We ran r2SCAN+rVV10 with HSE06 band edges on the K₂O(111) (Fm-3m)/SrIn₂P₂(0001) (P6₃/mmc) interface and found that its valence band offset (K₂O relative to SrIn₂P₂) is -0.807 eV and its conduction band offset (K₂O relative to SrIn₂P₂) is 1.41 eV.
When Si0.46875Ge0.53125/Si0.09375Ge0.90625 on Si0.875Sn0.125(001) is calculated with HSE06 + SOC, the conduction band offset (Si₀.₀₉₃₇₅Ge₀.₉₀₆₂₅ relative to Si₀.₄₆₈₇₅Ge₀.₅₃₁₂₅) is 0.244 eV, the valence band offset (Si₀.₄₆₈₇₅Ge₀.₅₃₁₂₅ relative to Si₀.₀₉₃₇₅Ge₀.₉₀₆₂₅) is -0.355 eV, the calculated band gap of Si₀.₄₆₈₇₅Ge₀.₅₃₁₂₅ is 0.912 eV and the calculated band gap of Si₀.₀₉₃₇₅Ge₀.₉₀₆₂₅ is 0.801 eV.
We ran r2SCAN+rVV10 on I4/mmm Ba4As2O(101) on C2/c ZnSiO3(100), fit 2 and found that its ideal work of separation is 2.09 J/m2, its shortest interatomic distance across the interface is 2.33 Å and its interface dipole is -0.823 eV.
We ran r2SCAN+rVV10 with HSE06 band edges on CaI2 on GaGeTe and found that its conduction band offset (CaI₂ relative to GaGeTe) is 1.28 eV.